First-principles data

Task: estimate the PBEsol result for Ti₅Pt₃ [P4/mmm, no. 123].
Answer: frequency of the lowest Γ-point optical mode (negative values denote imaginary frequencies) 61.26 cm^-1

Task: estimate the PBEsol result for calcium hexafluoroplumbate(IV) [R-3, no. 148] (remark: doubtful: it relaxed to a cell whose proportions differ from the given one's by over 8%).
Answer: frequency of the lowest Γ-point optical mode (negative values denote imaginary frequencies) 59.43 cm^-1, relative permittivity ε_r (electronic contribution, averaged over directions) 2.178, zero-frequency electronic refractive index (directional average) 1.476 and birefringence Δn (n_e − n_o) 0.008

Task: estimate the HSE06 result for AuCd-type MoIr ((001) plane strained biaxially by -2%).
Answer: frequency of the lowest Γ-point optical mode (negative values denote imaginary frequencies) 95.22 cm^-1

Q: What does r2SCAN give for HgCdC4N4S4 [I-4] (+3% uniaxial strain along [100])?
A: The frequency of the lowest Γ-point optical mode (negative values denote imaginary frequencies) is 28.78 cm^-1, the relative permittivity ε_r (electronic contribution, averaged over directions) is 3.418 and the zero-frequency electronic refractive index (directional average) is 1.849.
Measurements on unstrained HgCdC4N4S4 (I-4) find a refractive index of 1.7583 (single crystal, at 589.3 nm, along c, 293 K).